As₂CdCs₂K₂ (R3̄m, no. 166)
functional: r2SCAN+rVV10
principal component of the electric field gradient at the cesium site: -0.52 ×10²¹ V/m²
Cs quadrupolar asymmetry parameter η_Q: 0.00
absolute value of eQV_zz/h at the cesium nucleus: 0.043 MHz
highest nuclear quadrupole resonance frequency of cesium: 0.009 MHz
principal component of the electric field gradient at the potassium site: 3.10 ×10²¹ V/m²
K quadrupolar asymmetry parameter η_Q: 0.00

Zr2Cu3Ga (Fmmm)
functional: DFT (r2SCAN)
principal component of the electric field gradient at the gallium site: 9.35 ×10²¹ V/m²
Ga quadrupolar asymmetry parameter η_Q: 0.07
absolute value of eQV_zz/h at the gallium nucleus: 38.7 MHz
highest nuclear quadrupole resonance frequency of gallium: 19.3 MHz

NS₅Y₅ (C2/m, no. 12)
functional: DFT (r2SCAN)
principal component of the electric field gradient at the nitrogen site: 1.85 ×10²¹ V/m²
N quadrupolar asymmetry parameter η_Q: 0.51
absolute value of eQV_zz/h at the nitrogen nucleus: 0.914 MHz
highest nuclear quadrupole resonance frequency of nitrogen: 0.801 MHz

PdAg2Zn5 (I4/mmm)
functional: DFT (r2SCAN)
principal component of the electric field gradient at the palladium site: 0.18 ×10²¹ V/m²
Pd quadrupolar asymmetry parameter η_Q: 0.00
absolute value of eQV_zz/h at the palladium nucleus: 2.86 MHz
highest nuclear quadrupole resonance frequency of palladium: 0.857 MHz
principal component of the electric field gradient at the silver site: 3.22 ×10²¹ V/m²
Ag quadrupolar asymmetry parameter η_Q: 0.00

AuInSb2 (P2/m)
functional: r2SCAN+rVV10
principal component of the electric field gradient at the indium site: 2.78 ×10²¹ V/m²
In quadrupolar asymmetry parameter η_Q: 0.08
absolute value of eQV_zz/h at the indium nucleus: 51.8 MHz
highest nuclear quadrupole resonance frequency of indium: 8.63 MHz
principal component of the electric field gradient at the antimony site: 7.64 ×10²¹ V/m²
Sb quadrupolar asymmetry parameter η_Q: 0.90

BaF₇GaMn (C2/c, no. 15)
functional: r2SCAN+U
principal component of the electric field gradient at the barium site: 4.02 ×10²¹ V/m²
Ba quadrupolar asymmetry parameter η_Q: 0.34
absolute value of eQV_zz/h at the barium nucleus: 23.0 MHz
highest nuclear quadrupole resonance frequency of barium: 11.7 MHz
principal component of the electric field gradient at the gallium site: -2.36 ×10²¹ V/m²
Ga quadrupolar asymmetry parameter η_Q: 0.50

LaOPZn (P4/nmm, no. 129)
functional: DFT (r2SCAN)
principal component of the electric field gradient at the lanthanum site: 8.15 ×10²¹ V/m²
La quadrupolar asymmetry parameter η_Q: 0.00
absolute value of eQV_zz/h at the lanthanum nucleus: 40.6 MHz
highest nuclear quadrupole resonance frequency of lanthanum: 8.69 MHz
principal component of the electric field gradient at the zinc site: -0.40 ×10²¹ V/m²
Zn quadrupolar asymmetry parameter η_Q: 0.00

K3Ce3TiSe8 (R-3m)
functional: r2SCAN+rVV10
principal component of the electric field gradient at the potassium site: -1.54 ×10²¹ V/m²
K quadrupolar asymmetry parameter η_Q: 0.26
absolute value of eQV_zz/h at the potassium nucleus: 2.24 MHz
highest nuclear quadrupole resonance frequency of potassium: 1.13 MHz
principal component of the electric field gradient at the titanium site: -0.36 ×10²¹ V/m²
Ti quadrupolar asymmetry parameter η_Q: 0.00